Simulation summary

According to GGA-PBEsol, Hf$_2$CoIrNi$_2$Si$_6$ (R3m, #160) (SL with (m, n) = (2, 2)) has a computed band gap of 0.00 eV.

Experimentally, NbS2 (phase not stated) has a band gap of 0 eV (a metal, no gap). At the MN15-L level, 1T-NbS$_2$ shows a computed band gap of 0.00 eV.